DFT results

RPBE//r2SCAN+rVV10 gives the reaction SiCl2* → SiCl* + Cl* (decomposition of an adsorbed fragment; the group's Cl moves to a surface Si atom that is two bonds from its site) bridging the two atoms of one dimer (Si and Si) on otherwise bare Si0.5Ge0.5(001)-2×1 surface, biaxially strained by −2.0% to match the in-plane lattice of Si (2.36 nm² cell) (remark: not checked against measurements; one random arrangement of the alloy) a reaction energy (ΔE_rxn) of 0.03 eV and a reaction energy for forming the product at the most favourable site found of -0.04 eV. a collision-limit estimate on ωB97M-V//PBE0-D3(BJ) gives the gas-phase reaction InEt2(hmds) → InEt2 + hmds (hmds: bis(trimethylsilyl)amido) (remark: not checked against measurements) an upper bound on log10(k∞/s⁻¹) at 200 °C of -18.3, an upper bound on log10(k∞/s⁻¹) at 300 °C of -11.4 and an upper bound on log10(k∞/s⁻¹) at 400 °C of -6.5. PBEsol on r2SCAN+rVV10 geometries gives a (-201) slab in vacuum with 4 cation layers cleaved from bulk θ-Al2O3 (space group C2/m) (indexed on a 11.8 × 2.9 × 5.6 Å cell, bare) (remark: not checked against measurements) an energy of the crystal that it was cut from relative to the bulk α (corundum, R-3c) phase of 94.7 meV per cation. RPBE on r2SCAN+rVV10 geometries gives one W atom on suspended single-layer h-BN with a 21.8° tilt GB made of 5-7 rings, B-B bonded (remark: not checked against measurements; assumes that the spin changes freely) a penetration barrier from above, relative to the landing site of 1.31 eV and a bottom-to-top penetration barrier (E_b) from the as-landed adsorbed state of 0.91 eV. one-shot HSE06 on r2SCAN+rVV10 orbitals and geometries gives a free-standing (100) film of 8 cation layers cut from polar orthorhombic (Pca21) Hf0.5Zr0.5O2 (polar axis c, Hf and Zr in alternate planes, with 2 H2O taken up on each face per 26 Å² cell) (remark: this method missed its lab check; sensitive to the arrangement of H; the k-mesh can miss a band edge) an ionization energy from the bulk VBM at the positive polar surface of 6.78 eV and an IP (bulk VBM, P⁻ surface) of 7.22 eV. LAK on r2SCAN geometries predicts that a Zn atom (neighbours O at 1.91, 1.99, 1.99 and 2.01 Å; nearest metal Zn at 2.83 Å; 3.65 Å from the defect) at interstitial H (charge +1; as a hydroxyl; nearest metals Zn at 2.5 Å, Zn at 2.5 Å, Zn at 2.5 Å, In at 2.6 Å and In at 2.7 Å) in amorphous In-Ga-Zn oxide (In:Ga:Zn = 2:1:2) (remark: such values missed their lab check; a learned potential made the glass; the structure isn't a minimum in HSE06) has a C_Q(⁶⁷Zn) of 16.3 MHz and an asymmetry parameter η of the electric field gradient tensor of 0.70. LAK on r2SCAN geometries predicts that an O atom (bonded to 1 Ga and 2 Zn; 2.79 Å from the defect) at interstitial H (charge +1; as a hydroxyl; nearest metals Zn at 2.4 Å, In at 2.5 Å, Zn at 2.6 Å, In at 2.7 Å and Ga at 3.0 Å) in a-InGaZnO (In:Ga:Zn = 4:2:3) (remark: such values missed their lab check; a learned potential made the glass) has a ¹⁷O quadrupole coupling C_Q (eQV_zz/h) of 4.42 MHz. rev-vdW-DF2//r2SCAN+rVV10 predicts that the etch step (*Ge)GeCl3 + H(g) → *Ge• + GeHCl3(g) (H• breaking the last Ge-Ge back bond; once the site has reacted with 2 Cl2) on Ge(100)-(2×1), with one Cl on each dimer atom (1.28 nm² cell) (remark: not checked against measurements; includes the strain of a crowded layer) has a pre-reaction adsorption energy, negative for a bound state of -0.06 eV, a ΔE (separated reactants → separated products) of -2.86 eV, a reaction energy before product desorption, relative to the separated reactants of -3.17 eV and a desorption energy of the gaseous reaction product of 0.31 eV. scalar-relativistic r2SCAN gives a pair of neutral Zn and Pb atoms in vacuum (lowest electronic state found, head-on collision, by centre-of-mass energy) (remark: not checked against measurements; lacks spin-orbit coupling, which matters here) an internuclear separation at closest approach for E = 1 eV of 2.058 Å, an internuclear separation at closest approach for E = 3 eV of 1.905 Å, an internuclear separation at closest approach for E = 10 eV of 1.671 Å, an internuclear separation at closest approach for E = 30 eV of 1.428 Å and an internuclear separation at closest approach for E = 100 eV of 1.159 Å. r2SCAN ΔSCF on r2SCAN+rVV10 geometries gives an O atom (in ClMoO2; bonded to Mo; accepting an H bond from O; one of 2 alike) of the adsorbed product of the step O-H* + MoO2Cl2 → O-MoO2Cl* + HCl on Si(111) surface with each topmost Si atom capped by one OH (coverage 0.87 per nm²) (remark: its lab check passed, but had no case like this; an idealized termination; the product may have lower forms; less sure, as electrons probably drifted into a level that the hole pulls down) a BE(O 1s) relative to E_vac of the surface prior to adsorption (single-line experimental calibration) of 535.39 eV. r2SCAN+rVV10 gives the band of the skeletal bend at S bonded to C and three Mo (mixed with the Mo-S stretch of S bonded to C and three Mo; skeletal bend at Mo bonded to 10 Mo and S; one mode per cell) at the reacting site after the step EtSH → SEt* + H* (EtSH dissociates at a bond to H) on bare (110)-oriented Mo (1.1 nm² cell) (remark: not checked against measurements; the product may have lower forms) an infrared intensity I_⊥ (per cell, field perpendicular to the surface plane) of 0.0 km/mol. transition-state theory on HSE06-D3(BJ)//r2SCAN+rVV10 gives the reaction N-H* + HfCl4 → N-HfCl3* + HCl on AlN(0001) slab in which three of every four top aluminum atoms carry NH2 and the fourth carries NH3 (1.00 nm² cell, gas at 10 Pa) (remark: r2SCAN+rVV10 missed its lab check on sticking probabilities; the polar slab has an unscreened field) a common logarithm of the net per-site reaction rate in s⁻¹ at 150 °C, competition from other reactions ignored of 2.7, a common logarithm of the net per-site reaction rate in s⁻¹ at 250 °C, competition from other reactions ignored of 4.0, a common logarithm of the net per-site reaction rate in s⁻¹ at 350 °C, competition from other reactions ignored of 4.1 and a common logarithm of the net per-site reaction rate in s⁻¹ at 450 °C, competition from other reactions ignored of 4.0. transition-state theory on r2SCAN+rVV10 predicts that the reaction O-H* + MoO2Cl2 → O-MoO2Cl* + HCl at a full inhibitor layer of aniline (bound by aniline + OH* → C6H6N* + H2O; 2.3 per nm²), less one molecule per cell, on hydroxylated m-ZrO2(-111), bridging OH coverage 4.5 nm⁻² (1.33 nm² cell, gas at 10 Pa) (remark: not checked against measurements; no saddle was found; the products lie above the transition state; with estimated vibrations) has a common logarithm of the net per-site reaction rate in s⁻¹ at 250 °C, competition from other reactions ignored of 4.0, a common logarithm of the net per-site reaction rate in s⁻¹ at 400 °C, competition from other reactions ignored of 4.2 and a common logarithm of the net per-site reaction rate in s⁻¹ at 550 °C, competition from other reactions ignored of 4.1. PBE0-D3(BJ)//ωB97X-D3(BJ) predicts that the gas-phase reaction MoOF4 + Si(OH)(OSiH3)3 → MoO(OSi(OSiH3)3)F3 + HF (second reactant: a molecular model of a lone silanol; surface modeled: silica) (remark: not checked against measurements; the new group bends back onto the metal, which a surface may not allow) has an enthalpy change of the reaction at 298 K of -12.5 kJ mol⁻¹. PBE0-D4//rev-vdW-DF2 gives AsCl3(s) (molecular crystal, space group P212121, 4 formula units per primitive cell) (remark: the same calculation in rev-vdW-DF2 missed its lab check on differences between like compounds; melting and decomposition are ignored) a log10(p_vap/Pa) at -75 °C of -1.0, a log10(p_vap/Pa) at -25 °C of 2.0, a log10(p_vap/Pa) at 25 °C of 4.0 and a temperature giving 1 Torr saturation vapor pressure over the solid of 250 K. r2SCAN + T-matrix and Boltzmann transport gives S on As's site in zinc-blende AlAs (space group F-43m) (charge +1, no free-carrier scattering, 1e20 defects/cm³) (remark: this method missed its lab check on dopants that give free carriers; the defect's scattering is probably a little low) a lattice thermal conductivity at 300 K with defect scattering from force-constant changes only of 82.5 W/(m·K).